Simulation summary

| Compound | System | Theory | Remark | Result |
|---|---|---|---|---|
| bare (111) face of copper | H2 adsorbed on a full inhibitor layer of ethanol (bound by EtOH → C2H5O* + ½ H2; 4.7 per nm²), 1.48 nm² cell | transition-state theory on r²SCAN+rVV10 | this method missed its lab check on layers' densities and losses | log10 of the prefactor of molecular desorption in s⁻¹ at 250 °C 11.8; lg(k_des/s⁻¹), molecular desorption, T = 150 °C 12.6; lg(k_des/s⁻¹), molecular desorption, T = 250 °C 12.5; lg(k_des/s⁻¹), molecular desorption, T = 350 °C 12.4; lg(k_des/s⁻¹), molecular desorption, T = 450 °C 12.3 |
| methylated a-SiO2 (SiOCH model) with 2.8 Si-CH3 and 1.4 OH per nm² | H2 adsorbed on a full inhibitor layer of acetic acid (bound by AcOH + OH* → C2H3O2* + H2O; 0.7 per nm²), 1.45 nm² cell | transition-state theory on r²SCAN+rVV10 | this method missed its lab check on layers' densities and losses; one patch of a glass that a learned potential made; the slab may have a lower form | log10 of the prefactor of molecular desorption in s⁻¹ at 250 °C 12.4; lg(k_des/s⁻¹), molecular desorption, T = 150 °C 12.7; lg(k_des/s⁻¹), molecular desorption, T = 250 °C 12.6; lg(k_des/s⁻¹), molecular desorption, T = 350 °C 12.6; lg(k_des/s⁻¹), molecular desorption, T = 450 °C 12.6 |
| bare (110) face of molybdenum | H2 adsorbed on a full inhibitor layer of diethyl sulfide (bound by Et2S → C2H5S* + C2H5*; 2.6 per nm²), 1.54 nm² cell | transition-state theory on r²SCAN+rVV10 | this method missed its lab check on layers' densities and losses; the reference surface relaxed to a lower form | log10 of the prefactor of molecular desorption in s⁻¹ at 250 °C 11.8; lg(k_des/s⁻¹), molecular desorption, T = 150 °C 12.3; lg(k_des/s⁻¹), molecular desorption, T = 250 °C 12.2; lg(k_des/s⁻¹), molecular desorption, T = 350 °C 12.1; lg(k_des/s⁻¹), molecular desorption, T = 450 °C 12.0 |
| AlN(0001), with NH2 on three in four of the top Al atoms and NH3 on the rest, carrying the product of N-H* + MoCl5 → N-MoCl4* + HCl | H2 adsorbed, 1.00 nm² cell | transition-state theory on r²SCAN+rVV10 | not checked against measurements; the polar slab has an unscreened field; the precursor's own reaction is doubtful | log10 of the prefactor of molecular desorption in s⁻¹ at 250 °C 12.1; lg(k_des/s⁻¹), molecular desorption, T = 250 °C 12.9; lg(k_des/s⁻¹), molecular desorption, T = 350 °C 12.7; lg(k_des/s⁻¹), molecular desorption, T = 450 °C 12.6 |